silica [C2/m] by DFT (r2SCAN) → electron effective mass for density of states calculations 0.68 m_0, effective density of states in the conduction band at 300 K 1.4e+19 per cm³, splitting between the lowest and second-lowest conduction bands 1.52 eV, hole DOS effective mass 23 m_0, valence band effective density of states N_v at 300 K 2.8e+21 per cm³, energy separation between the two highest valence bands 0.06 eV
SrAgCrF6 [P21/c] by r²SCAN+U → electron effective mass for density of states calculations 0.58 m_0, effective density of states in the conduction band at 300 K 1.1e+19 per cm³, energy of the next same-spin conduction band above the lowest conduction band 0.20 eV, separation between E_c↑ and E_c↓ 0.13 eV, hole effective mass m_h* 12 m_0, hole DOS effective mass 6.7 m_0
BaZnSnF6 [P3] by DFT (r2SCAN) → electron effective mass for density of states calculations 1.8 m_0, effective density of states in the conduction band at 300 K 6e+19 per cm³, splitting between the lowest and second-lowest conduction bands 0.99 eV, hole effective mass m_h* 3.7 m_0, hole DOS effective mass 6.2 m_0, valence band effective density of states N_v at 300 K 3.9e+20 per cm³
Rb2PbCeSe4 [P2/m] by r²SCAN+rVV10 → electron effective mass for density of states calculations 23 m_0, effective density of states in the conduction band at 300 K 2.7e+21 per cm³, splitting between the lowest and second-lowest conduction bands 0.00 eV, hole effective mass m_h* 0.99 m_0, hole DOS effective mass 1.2 m_0, valence band effective density of states N_v at 300 K 3.5e+19 per cm³
AgTeO4 [P-1] by DFT (r2SCAN) → electron effective mass for density of states calculations 6.3 m_0, effective density of states in the conduction band at 300 K 3.9e+20 per cm³, energy of the next same-spin conduction band above the lowest conduction band 1.27 eV, hole effective mass m_h* 2.1 m_0, hole DOS effective mass 3.7 m_0, valence band effective density of states N_v at 300 K 1.8e+20 per cm³
Rb2KNpCl6 [P21/c] by r²SCAN+rVV10 → electron effective mass for density of states calculations 18 m_0, effective density of states in the conduction band at 300 K 1.9e+21 per cm³, energy of the next same-spin conduction band above the lowest conduction band 0.00 eV, separation between E_c↑ and E_c↓ 0.77 eV, hole DOS effective mass 17 m_0, valence band effective density of states N_v at 300 K 1.7e+21 per cm³
Ra3Fe2O6 [I4/mmm] by r²SCAN+U → electron effective mass for density of states calculations 1.2 m_0, effective density of states in the conduction band at 300 K 3.2e+19 per cm³, energy of the next same-spin conduction band above the lowest conduction band 0.61 eV, hole effective mass m_h* 1.7 m_0, hole DOS effective mass 8.9 m_0, valence band effective density of states N_v at 300 K 6.6e+20 per cm³
NaBaBiHfO6 [F-43m] by DFT (r2SCAN) → electron effective mass for density of states calculations 0.78 m_0, effective density of states in the conduction band at 300 K 1.7e+19 per cm³, splitting between the lowest and second-lowest conduction bands 3.62 eV, hole effective mass m_h* 2.2 m_0, hole DOS effective mass 8.7 m_0, valence band effective density of states N_v at 300 K 6.4e+20 per cm³